Calculations on the (11-20) surface of InGaAlAs3 (space group P3m1) (8.2 Å film) with r²SCAN yield a conduction band minimum below the vacuum level of 3.90 eV. Calculations on a (010) film of TlF (around 9 angstroms thick, outermost thallium swapped out for potassium) with r²SCAN yield a conduction band minimum below the vacuum level of 1.01 eV. With HISS, we obtain for the (101) surface of BaBiS2F (space group P4/nmm) (11.8 Å film) a conduction band minimum below the vacuum level of 3.82 eV. With r2SCAN+SOC, we obtain for the (0001) surface of In2Te (space group P-3m1) (5.5 Å film) a conduction band minimum below the vacuum level of 3.47 eV. With PBEsol+D3, we obtain for the (110) surface of CsLiPbSe2 (space group C2/m) (8.6 Å film) a conduction band minimum below the vacuum level of 1.97 eV. Calculations on the (001) surface of SnHgS2 (space group P-1) (9.2 Å film) with GGA-PBEsol yield a conduction band minimum below the vacuum level of 5.71 eV. Calculations on the (110) BaSrZnP2 surface (space group Cmc21, #36) (t_film = 8.2 Å) with BLYP yield a conduction band minimum below the vacuum level of 0.49 eV. Calculations on the (110) Lu2Zr2O7 surface (space group C2/m, #12) (t_film = 10.9 Å) with HSE06 yield a conduction band minimum below the vacuum level of 2.53 eV. With r²SCAN, we obtain for the (010) surface of Li2Ba2ZrS5 (space group C2/m) (4.0 Å film) a conduction band minimum below the vacuum level of 2.63 eV. With vdW-DF3-opt2, we obtain for the (11-20) LaYCu2O4 surface (space group P-3m1, #164) (t_film = 7.3 Å) a conduction band minimum below the vacuum level of 2.20 eV. Calculations on a sheet of InGa5Te3Se3 (space group Cm, #8) (2-layer slab) with rVV10 (remark: doubtful) yield a conduction band minimum below the vacuum level of 4.15 eV. With r²SCAN, we obtain for the (100) surface of NaCuZrTe3 (space group Pnma) (22.1 Å film) a conduction band minimum below the vacuum level of 3.51 eV. Calculations on the (110) surface of BaPdO3 (space group C2/m) (9.7 Å film) with HSE06 yield a conduction band minimum below the vacuum level of 1.68 eV. With GGA-PBEsol, we obtain for the (11-20) AgF2H surface (space group R-3m, #166) (t_film = 3.7 Å) a conduction band minimum below the vacuum level of 3.94 eV. Calculations on the (010) YNbO4 surface (space group P2/c, #13) (t_film = 16.2 Å) with GGA-PBEsol yield a conduction band minimum below the vacuum level of 4.01 eV. Calculations on the (110) Cu2CdSiS2Te2 surface (space group Fmm2, #42) (t_film = 11.5 Å) with r²SCAN yield a conduction band minimum below the vacuum level of 4.07 eV. Calculations on the (100) LaPdGeN surface (space group P4/nmm, #129) (t_film = 3.9 Å) with EV93 yield a conduction band minimum below the vacuum level of 2.46 eV. Calculations on the (100) surface of Co2Ge3O8 (space group C2/m) (9.5 Å film) with r2SCAN+rVV10 (remark: doubtful: the cells may be in different spin or electronic states, so their differences needn't come from the stated change) yield a conduction band minimum below the vacuum level of 3.96 eV. Calculations on the (001) NaHF2 surface (space group Pnnm, #58) (t_film = 5.2 Å) with BLYP yield a conduction band minimum below the vacuum level of 1.37 eV. With BEEF-vdW, we obtain for a sheet of ZrS2Br2 a conduction band minimum below the vacuum level of 4.86 eV. With HSE06, we obtain for the (001) Sn3Se4 surface (space group C2/m, #12) (t_film = 12.4 Å) a conduction band minimum below the vacuum level of 4.91 eV. With r2SCAN+D3(BJ), we obtain for the (100) Cd3SnSe4 surface (space group I-42m, #121) (t_film = 15.6 Å) a conduction band minimum below the vacuum level of 5.01 eV. With HSE06+D3, we obtain for a sheet of BiNO4 (space group Aem2) (2 layers) a conduction band minimum below the vacuum level of 4.98 eV. With GGA-PBEsol, we obtain for the (110) surface of In2AsSb (space group I-42d) (13.4 Å film) a conduction band minimum below the vacuum level of 4.17 eV.